DFT results

With r2SCAN, we obtain for CaPd₂GaGe [P4/nmm] a states at the Fermi level per eV per atom of its element (Ca 3d) of 0.43, a states at the Fermi level per eV per atom of its element (Pd 4d) of 0.31, a states at the Fermi level per eV per atom of its element (Ga 4s) of 0.063, a states at the Fermi level per eV per atom of its element (Ga 4p) of 0.60, a states at the Fermi level per eV per atom of its element (Ge 4s) of 0.057 and a states at the Fermi level per eV per atom of its element (Ge 4p) of 0.61.
Calculations on Nd₈CoGa₃ [P6₃mc] with r2SCAN yield a states at the Fermi level per eV per atom of its element (Nd 5d) of 0.26, a states at the Fermi level per eV per atom of its element (Co 3d) of 0.15, a states at the Fermi level per eV per atom of its element (Ga 4s) of 0.010 and a states at the Fermi level per eV per atom of its element (Ga 4p) of 0.15.
With r2SCAN, we obtain for SrMgIn2Al [I-4m2] a states at the Fermi level per eV per atom of its element (Sr 4d) of 0.26, a states at the Fermi level per eV per atom of its element (In 5s) of 0.023, a states at the Fermi level per eV per atom of its element (In 5p) of 0.29 and a states at the Fermi level per eV per atom of its element (Al 3p) of 0.12.
Calculations on Ba₂Pt₈As [Amm2] with r2SCAN yield a states at the Fermi level per eV per atom of its element (Ba 5d) of 0.14, a states at the Fermi level per eV per atom of its element (Pt 5d) of 0.47, a states at the Fermi level per eV per atom of its element (As 4s) of 0.043 and a states at the Fermi level per eV per atom of its element (As 4p) of 0.26.